## tetragonal Al2MgO6Zr [P4/mmm]
SCAN results
remark: doubtful: it includes the strain energy of another functional's geometry
formation energy: -3.04 eV per atom

## monoclinic PdS4Zr [P2/m]
rev-vdW-DF2 results
formation energy: -0.93 eV per atom

## orthorhombic CdMgO8S2 [Amm2]
PBEsol+D3(BJ) results
formation energy: -1.70 eV per atom

## monoclinic PdPtRu2Si4 [Pm]
PW91 results
remark: doubtful: it includes the strain energy of another functional's geometry
formation energy: -0.62 eV per atom

## hexagonal AlC3Ti4 [P63/mmc]
PET-OMAD-S (machine-learned potential) results
formation energy: -0.86 eV per atom

## zircon (O4SiZr)
DFT-PBEsol results
formation energy: -3.25 eV per atom
experiment: formation enthalpy -2033.4 kJ/mol (zircon, 298 K)

## hexagonal Ge3Ru6Si3Zr [P-6m2]
DFT-PBEsol results
formation energy: -0.32 eV per atom

## cubic CoNi3Si8 [Pm-3m]
LAK results
remark: doubtful: it includes the strain energy of another functional's geometry
formation energy: -0.22 eV per atom

## orthorhombic Mo2Se8TaW [Pmm2]
PBE+D3(BJ) results
formation energy: -0.67 eV per atom

## tetragonal Au2CRh2Te [P4mm]
rev-vdW-DF2 results
formation energy: 0.65 eV per atom

## rhombohedral B2CoGeO6 [R-3]
PBE+U results
formation energy: -2.30 eV per atom

## monoclinic Au2CuSn3 [Cm]
DFT-PBEsol results
formation energy: -0.16 eV per atom